First-principles data

alpha-Al2O3 in R-3c, substitutional Co impurity at the Al site, charge -1, spin 3/2, about C3 symmetry, nucleus: Al with 6 O at 1.81 to 1.98 Å, 3.57 Å from the atom with the most spin, mean of 3 alike by PBEsol on HSE06 geometries (remark: the isotropic part lacks core polarization) => ²⁷Al Fermi contact coupling A_iso 0.92 MHz, ²⁷Al anisotropic hyperfine constant b (A∥ = a + 2b) 0.43 MHz